Calculated properties

Formula & Symmetry & System & Method & WF [eV] \\
\hline
tetragonal W5Mo (110) surface & P4/mmm, tetragonal & 8.9 Å thick & HSE06 & 4.96 \\